Simulation summary

HSE03 predicts that Sc3In3GaN7 in R3m (+0.5% biaxial strain in the (0001) plane) has a computed band gap of 1.54 eV.
MGGAC gives In2AlGaP2Sb2 in Cm an electron effective mass of 0.34 m_e.
MACE-MPA-0 (machine-learned potential) gives AgInGeSe4 in I-4 (+1% uniaxial strain along [001]) a lowest optical phonon at the zone centre (negative if imaginary) of 45.65 cm⁻¹.
rev-vdW-DF2 predicts that Y₂La₃Mg in #123 has a density of states within about 0.2 eV of the Fermi level of 1.444 states/eV per atom.
HSE06 gives SnCu₂Te₃ in #44 (+0.8% biaxial strain in the (001) plane) (remark: doubtful) a computed smallest direct gap of 0.279 eV.
r²SCAN predicts that Rb2Na2SeTe in P4mm has a static dielectric constant of 8.0.
r²SCAN gives ZrSi₃CGe₃ in #160 a density of 4.232 g/cm³, a mean distance to the nearest neighbour of 2.238 Å, a lattice constant a of 3.838 Å, a lattice constant c of 37.41 Å and a mean distance from the Zr site to its 3 nearest neighbours of 2.257 Å.
GGA-PBEsol gives In₂Ir₂Sr in #139 a formation energy of -0.28 eV/atom.